According to Boltzmann equation in the hybrid HSE06, with Lu's mass set to 91.2, LuOF (P21/c, #14) (temperature: 300, mass of: Lu, mass: 91.2) has an average lattice thermal conductivity at room temperature from the Boltzmann transport equation (HSE06, mass of one element changed) of 7.26 W m⁻¹ K⁻¹, a lattice thermal conductivity along the most conductive direction at room temperature from the Boltzmann transport equation (HSE06, atomic mass of one element changed) of 8.95 W m⁻¹ K⁻¹, a lowest directional κL at room temperature from the HSE06 phonon Boltzmann transport equation with one element's mass modified of 5.60 W m⁻¹ K⁻¹, a lattice thermal conductivity anisotropy ratio κ_max/κ_min at room temperature (BTE, HSE06, one element's mass changed) of 1.60, an isotopically pure κ_lat at room temperature (orientational average, phonon BTE, HSE06, mass substitution on one element) of 7.27 W m⁻¹ K⁻¹ and an average fractional linewidth Γ/ω at room temperature from the HSE06 phonon BTE with a fictitious mass for one atomic species of 1.97 %.